RPBE//r²SCAN+rVV10 gives Br-covered RuAl(110) at a coverage of 16.0 Br atoms/nm², starting from the clean surface (1.00 nm² cell) (remark: a rebuilt layer, which a real surface needn't reach; r2SCAN+rVV10 missed its lab check on level shifts; r2SCAN+rVV10's magnetism here may be an artefact) a work function of 6.57 eV and a ΔΦ relative to the unmodified surface of 1.98 eV. hybrid DFT (HSE06) gives carbon substituting for aluminum in AlN (aluminum nitride) (charge 0, spin 1/2, about Cs symmetry, nucleus: Al with 4 N at 1.87 to 1.94 Å, 2.76 Å from the atom with the most spin, mean of 2 alike) (remark: the isotropic part lacks core polarization) a smallest-magnitude principal component of A(²⁷Al) of 14.4 MHz, a ²⁷Al principal hyperfine constant A$_{ii}$ (middle in magnitude) of 15.2 MHz and a principal ²⁷Al hyperfine coupling of largest magnitude of 19.5 MHz. optB88-vdW//rev-vdW-DF2 predicts that the elementary step CH$_2$CCH* + * → CH$_2$C* + CH* on Cu(111) (remark: not checked against measurements) has a ΔE$_r$ (each adsorbed species calculated separately) of 1.30 eV. DFT (r2SCAN) gives the 24 Ga atoms in amorphous InGaZnO$_4$ with a low mass density of 4.75 g cm⁻³ (defect-free, quenched sample 1) (remark: not checked against measurements; a learned potential made the glass) an initial-state contribution to the gallium 1s binding-energy shift, averaged over the 22 atoms bonded to 4 O and referenced to the average of all gallium atoms of -0.01 eV. HISS predicts that nitrogen incorporated in place of oxygen in an amorphous Ga-Zn-O network (Ga-to-Zn ratio of 1 to 5) (at an O site originally bonded to Ga at 1.82 Å, Zn at 1.96 Å, Zn at 2.02 Å, Zn at 2.38 Å, Fermi level at the conduction band minimum, against ½N2 and ½O2) (remark: a learned potential made the glass; not checked against measurements, and a related check on crystals missed; one site in one model) has an energy of formation for charge state +1 of 6.35 eV and an energy of formation for charge state -1 of 3.18 eV. ωB97X-D3(BJ) predicts that the formation of MoO(OH)F$_2$I from MoO$_2$F$_2$ and HI via gas-phase addition has a q$_{Hirshfeld}$(Mo) in the product of 0.97 e. transition-state theory on optB88-vdW//r²SCAN+rVV10 gives the reaction MoCl5 → MoCl4* + Cl* at a full inhibitor layer of CF3COOH (bound by CF3COOH → C2OF3* + O* + ½ H2; 3.9 per nm²), less one molecule per cell, on bare Mo(110) (1.54 nm² cell, gas at 10 Pa) (remark: not checked against measurements; from a constrained structure, not a true saddle; the inhibitors move aside, over an unknown barrier; the product can fall back, so it assumes a further step that takes 1 s; with estimated vibrations) a log10 of the site-normalised net rate (s⁻¹) at 250 °C, parallel reactions not considered of -1.0, a log10 of the site-normalised net rate (s⁻¹) at 400 °C, parallel reactions not considered of -2.5 and a log10 of the site-normalised net rate (s⁻¹) at 550 °C, parallel reactions not considered of -4.6. r²SCAN on r²SCAN+rVV10 geometries gives a free-standing (001) film of 6 cation layers cut from polar orthorhombic (Pca21) Hf0.5Zr0.5O2 (polar axis c, Hf and Zr in alternate planes, 1×2 cell, with 2 × (OH⁻ added on the positive face and H⁺ added on the negative face), doped with 2 Y for Hf and 1 O vacancy per 53 Å² cell, dopants in the outermost cation layer at the polarization's negative face) (remark: the same calculation in r2SCAN+rVV10 missed its lab check; the doped film is only metastable with the dopants in the middle; includes a lasting rearrangement of the host with the dopants in the middle) an E$_{seg}$ (vs. film center, negative = favorable) of -0.366 eV per Y. transition-state theory on r²SCAN+rVV10 gives SiCl4 adsorbed on Si(100)-(2×1), with one Cl on each dimer atom (1.18 nm² cell, gas at 10 Pa) (remark: not checked against measurements) a log10 of the equilibrium fractional coverage by the intact molecule at 250 °C, ignoring reactions of -9.8. rev-vdW-DF2//r²SCAN+rVV10 gives the reaction Si-H* + SiMe3(NMe2) → Si-SiMe3* + HNMe2 (SiMe3(NMe2) = (dimethylamino)trimethylsilane) on SiO$_2$(101) in the α-cristobalite phase functionalized with Si-H groups at 4.9 nm⁻² (1.63 nm² cell) (remark: not checked against measurements) a ΔE, separated reactants → adsorbed products of 0.28 eV, a reaction energy from the separated reactants to the separated products of 0.46 eV and a desorption energy E$_{des}$ of the gas-phase product of 0.17 eV. DFT (r2SCAN) predicts that solute Al atoms in MoC (molybdenum monocarbide) (space group P-6m2) (rich limits set by the pure elements or spontaneous vacancies, ignoring other compounds) (remark: this method missed its lab check) has an activation energy for Mo-vacancy-mediated diffusion at equilibrium under Mo-rich conditions, referenced to the most stable site of 8.04 eV and an equilibrium activation energy Q for diffusion via Mo vacancies in the C-rich limit, measured from its lowest-energy site of 7.62 eV. rev-vdW-DF2 gives solid Hf(C5Me5)(C6H13N2)(Me)2 (C6H13N2 has SMILES CCN=C(C)[N-]CC) (molecular crystal, space group P212121, 4 formula units per primitive cell) (remark: this method missed its lab check on differences between like compounds; this functional's sublimation energies depend on the pseudopotentials) a static energy of sublimation ΔE$_{sub}$, phonons and molecular vibrations excluded of 122.2 kJ/mol, an enthalpy of sublimation at 298 K, estimated as the static sublimation energy minus 2RT of 117.2 kJ/mol, a crystal dissociation energy into unrelaxed monomers of 128.0 kJ/mol and a molecular relaxation energy (gas-phase minimum minus isolated molecule at its crystal geometry) of -5.8 kJ/mol. LAK + Landauer transport gives the (110)-oriented all-bcc Mo/W/Mo sandwich with a spacer of 7 W monolayers (listed from the bottom up, strained by up to 0.4%, close-packed rows parallel) (remark: the same calculation in r2SCAN missed its lab check on sharp joins of pure metals; an idealized interface) a resistance–area product (RA) of 0.666 fΩ m², an average probability of electron reflection of 42.3 % and a Landauer conductance per unit area of 0.6348 ×10¹⁵ S/m². DFT (r2SCAN) predicts that an O atom (bonded to 2 In and 1 Ga at 1.92 to 2.11 Å) in amorphous In-Ga-O with In:Ga = 3:1 (defect-free, quenched sample 1) (remark: such values missed their lab check; a learned potential made the glass) has a nuclear quadrupole coupling constant C_Q of ¹⁷O of 6.25 MHz and a η (EFG) of 0.28. rev-vdW-DF2 gives the band of the N-H stretch of weakly hydrogen-bonded NH bonded to two Si (one mode per cell) at the reacting site before the step N-H* + Hf(NEtMe)4 → N-Hf(NEtMe)3* + HNEtMe on β-Si$_3$N$_4$(0001) with 6.0 NH$_2$/nm² and 6.0 NH/nm² (1.5 nm² cell) a ⟨d⟩ of the stretching bonds of 1.032 Å. r²SCAN+rVV10 gives an isolated slab with 8 metal-atom layers built from bulk ferroelectric Pca21 Hf$_{0.5}$Zr$_{0.5}$O$_2$ in the (110) orientation (polar axis c, Hf and Zr in alternate planes, with 3 × (O added as a peroxide) on each face per 37 Å² cell) (remark: not checked against measurements; the k-mesh can miss a band edge) an electron affinity E$_{ea}$ of the termination with the higher vacuum energy, using the bulk conduction band edge of 4.57 eV and an electron affinity from the bulk CBM at the surface with the lower vacuum level of 4.15 eV. r²SCAN+rVV10 + SOC gives interstitial Ti inside the layer in free-standing monolayer 2H-WSe2 (remark: the same atoms are lower as another defect; such values missed their lab check) a trap level E$_t$ − E$_v$ (2−/−) of 2.07 eV, a trap depth E$_c$ − E$_t$ (2−/−) of -0.66 eV and a vacuum-referenced (-1/-2) charge transition level of -3.01 eV. RPBE//rev-vdW-DF2 predicts that the reaction CH3CNC(CH2)CH2* → CH2C(CH2)NCCH2* + H* on Al-terminated θ-CuAl2(001) (remark: not checked against measurements; the surface itself rearranges) has a ΔE$_r$ (each adsorbed species calculated separately) of 0.23 eV. RPBE ΔSCF on r²SCAN+rVV10 geometries gives a Ti atom (bonded to 4 Cl, and to Si of the surface) of intact adsorbed TiCl4 on clean NiSi(010) (Pnma setting, b the shortest axis) (coverage 0.89 per nm²) (remark: its lab check passed, but had no case like this; the thin slab distorts; the surface is metastable, as it has a lower form; may be in another magnetic state; its calibration, in a metal, may not carry over; at best metastable, as a reacted form is lower; less sure for a transition metal in a compound) a binding energy of the Ti 2p3/2 photoemission line (zero at the Fermi level, calibrated using one measured line) of 454.16 eV. HSE06 on r²SCAN geometries gives a Zn atom (bonded to 4 O; 3.06 Å from the defect) at interstitial H (charge +1; as a hydroxyl; nearest metals Zn at 2.4 Å, Ga at 2.4 Å, In at 2.7 Å, Zn at 3.1 Å and In at 3.1 Å) in a-In–Ga–Zn–O with cation ratio In:Ga:Zn = 1:3:2 (remark: such values missed their lab check; a learned potential made the glass) a ⁶⁷Zn quadrupole coupling C_Q (eQV_zz/h) of -13.7 MHz. r²SCAN+rVV10 gives a 4-atom Sn cluster on the bare (001) surface of tetragonal, β-Mo$_2$N-type W$_2$N (lowest form found, unreacted with the surface) (remark: this method missed its lab check; the slab's magnetism may be an artefact; the surface is metastable, as it has a lower form) an island binding energy per atom with respect to well-separated adatoms (> 0 if bound) of -0.31 eV, an E$_b$ = (E$_{slab}$ + n E$_{atom}$ − E$_{cluster}$/slab)/n of 4.63 eV and a splitting energy into 2-atom + 2-atom adsorbed clusters of 0.87 eV. ωB97M-V/SMD//B3LYP-D4 with no outer waters predicts that [Fe(C$_2$H$_9$N$_2$)(OH)(H$_2$O)$_4$]³⁺(aq) (octahedral, sextet, ligand bound by 1 amine N, protonated at amine N; ligand, in any protonation state: ethylenediamine) has an intrinsic atomic orbital partial charge on iron of 1.91 e, an intrinsic atomic orbital charge on the ethylenediamine ligand of 1.11 e, an average H2O ligand charge (IAO) of 0.12 e, an IAO fragment charge of the hydroxido ligand of -0.52 e, a q$_{IAO}$(most positive H) of 0.450 e and an integrated spin density on Fe of 4.32. ωB97M-V//ωB97X-D3(BJ) gives the gas-phase dissociative electron attachment e⁻ + SeOCl2 → SeCl2⁻ + O (remark: not checked against measurements) a thermochemical reaction threshold ΔE(0 K) of 1.14 eV. r²SCAN-D4/SMD//B3LYP-D4 with no outer waters predicts that the aqueous conversion of [Sn(NH2OH)(OH)4(H2O)] (distorted octahedral, singlet, ligand bound by 1 amine N, protonated at O on N) to [Sn(NH2OH)(OH)4] (trigonal bipyramidal, singlet, ligand bound by 1 amine N, protonated at O on N) (balanced by liquid water; ligand, in any protonation state: hydroxylamine) (remark: not checked against measurements) has a ΔG° at 25 °C of 12.1 kJ/mol.